DFT results

Sc3Ni2Cu [P-3m1], -0.8% biaxial strain in the (0001) plane / HISS / theoretical band gap: 0.00 eV
tetragonal Pd2Co2GeSi [P4mm] / DFT (PBEsol) / theoretical band gap: 0.00 eV